## bixbyite In$_{2}$O$_{3}$ exposing an adsorbate-free (111) plane, I atom (in H2ISi; bonded to Si) of reacted SiH2I2 (split into H2ISi (on O) and I (on In)), 0.56 nm⁻² coverage
PBEsol ΔSCF on r²SCAN+rVV10 geometries results
remark: its lab check passed, but had no case like this; other products may be lower
core-level I 3d5/2 binding energy (from the vacuum level of the adsorbate-free surface, calibrated to one measured line): 626.11 eV

## clean (0001) surface of cobalt, I atom (bonded to 3 Co of the surface) of reacted HI (split into I (on Co) and H (on Co)), 1.19 nm⁻² coverage
PBEsol ΔSCF on r²SCAN+rVV10 geometries results
remark: its lab check passed, but had no case like this; other products may be lower
core-level I 3d5/2 binding energy (from the Fermi level, calibrated to one measured line): 619.63 eV